Q: What does DFT (PBE) give for hexagonal-diamond Ge (+3.6% biaxial strain in (10$\bar{1}$0), no Poisson relaxation)?
A: The energy relative to the unstrained cell is 27.56 meV/atom and the mean in-plane stress, positive in tension is 4.630 GPa.

Task: estimate the PBE+D3 result for In$_{2}$Cu$_{2}$S$_{3}$Se (No. 5) (-0.5% equibiaxial strain in (001)).
Answer: energy relative to the unstrained cell 0.386 meV/atom and mean in-plane stress, positive in tension -0.453 GPa

Task: estimate the r²SCAN+rVV10 result for NbS$_{2}$ (No. 164).
Answer: volume 19.4 Å³ per atom

Task: estimate the r²SCAN+rVV10 result for 2H-WSSe.
Answer: volume 19.4 Å³ per atom